Calculated properties

We ran r2SCAN meta-GGA on Ca4PNBr2 (P2/m, #10) and found that its electron effective mass m* is 0.54 m₀.
When Ba2EuNbO6 (C2/c) is calculated with r2SCAN meta-GGA, the electron effective mass m* is 9.10 m₀.
When Rb2PbZn2S4 (C2/m, #12) is calculated with r²SCAN+rVV10, the electron effective mass m* is 0.51 m₀.
When Ba3Y2F12 (P4/mbm, #127) is calculated with r2SCAN meta-GGA, the electron effective mass m* is 1.20 m₀.
We ran r2SCAN meta-GGA on LiNbCoAl (F-43m, #216) and found that its electron effective mass m* is 0.34 m₀.
We ran r2SCAN meta-GGA on LiGaCl4 (P21/c, #14) and found that its electron effective mass m* is 0.74 m₀.
When SrNdCuSe2S (Cmcm) is calculated with r2SCAN meta-GGA, the electron effective mass m* is 0.59 m₀.
When C8H20AgBiI5N (P-1, #2) is calculated with r²SCAN+rVV10, the electron effective mass m* is 3.10 m₀.
We ran r²SCAN+rVV10 on C17H17BrO4 (P-1, #2) and found that its electron effective mass m* is 14.00 m₀.
When BaFeOsO6 (P312) is calculated with r²SCAN+U, the electron effective mass m* is 2.00 m₀.
We ran r2SCAN meta-GGA on La3In2Ga3O12 (Ia-3d) and found that its electron effective mass m* is 0.36 m₀.
When NaLi3MnH6 (R-3m) is calculated with r2SCAN meta-GGA, the electron effective mass m* is 2.20 m₀.
We ran r2SCAN meta-GGA on K5Tl3O (Cmcm) and found that its electron effective mass m* is 0.57 m₀.
We ran r2SCAN meta-GGA on BiCd(BF4)F6 (P21/c, #14) and found that its electron effective mass m* is 0.98 m₀.
When Sr3Ca3As4P2 (P-62m, #189) is calculated with r²SCAN+rVV10, the electron effective mass m* is 0.25 m₀.
When BiGa2SbO8 (Cmmm, #65) is calculated with r2SCAN meta-GGA, the electron effective mass m* is 0.19 m₀.
We ran r²SCAN+U+rVV10 on C2H14Mn2N2O10P2 (P1, #1) and found that its electron effective mass m* is 0.73 m₀.
When GeB3 (Imma, #74) is calculated with r2SCAN meta-GGA, the electron effective mass m* is 0.61 m₀.
When SrMg2VF8 (Cmmm) is calculated with r²SCAN+U, the electron effective mass m* is 0.55 m₀.
We ran r2SCAN meta-GGA on Cs8Ga5H15 (Fd-3, #203) and found that its electron effective mass m* is 2.60 m₀.
When In2(SO4)3·5H2O (P-1, #2) is calculated with r²SCAN+rVV10, the electron effective mass m* is 0.64 m₀.
We ran r²SCAN+rVV10 on C16H12Cl2O3 (Cc) and found that its electron effective mass m* is 11.00 m₀.
We ran r²SCAN+rVV10 on Cs4EuBr6 (R-3c, #167) and found that its electron effective mass m* is 0.39 m₀.
We ran r²SCAN+rVV10 on C8H17NSSi (P-1, #2) and found that its electron effective mass m* is 3.30 m₀.